Calculated properties

## Pt₄CoNi [#123], superlattice period 1 + 1
DFT-PBEsol results
remark: doubtful
magnetocrystalline anisotropy (positive for an easy axis): -0.049 meV/atom
magnetocrystalline anisotropy per volume (positive for an easy axis): -0.580 MJ/m³

## MoFePt₂ [#123]
DFT (LDA) results
remark: doubtful
magnetocrystalline anisotropy (positive for an easy axis): 0.070 meV/atom
magnetocrystalline anisotropy per volume (positive for an easy axis): 0.813 MJ/m³

## Ni₃Pt [#139]
DFT-PBEsol results
remark: doubtful
magnetocrystalline anisotropy (positive for an easy axis): 0.031 meV/atom
magnetocrystalline anisotropy per volume (positive for an easy axis): 0.431 MJ/m³

## FeCoPt₂Ni₂ [#187], superlattice period 1 + 1
WC results
remark: doubtful
magnetocrystalline anisotropy (positive for an easy axis): -2.227 meV/atom
magnetocrystalline anisotropy per volume (positive for an easy axis): -28.93 MJ/m³

## Ta₂WFe [#123]
DFT-PBEsol results
remark: doubtful
magnetocrystalline anisotropy (positive for an easy axis): 0.239 meV/atom

## Fe₄PtNi [#191]
DFT-PBEsol results
remark: doubtful
magnetocrystalline anisotropy (positive for an easy axis): -0.418 meV/atom
magnetocrystalline anisotropy per volume (positive for an easy axis): -5.859 MJ/m³

## Ta₄MoWFe₂ [#123], superlattice period 1 + 1
DFT-PBEsol results
remark: doubtful
magnetocrystalline anisotropy (positive for an easy axis): 0.194 meV/atom
magnetocrystalline anisotropy per volume (positive for an easy axis): 2.045 MJ/m³

## Ta₂MoFe [#123]
DFT (LDA) results
remark: doubtful
magnetocrystalline anisotropy (positive for an easy axis): 0.036 meV/atom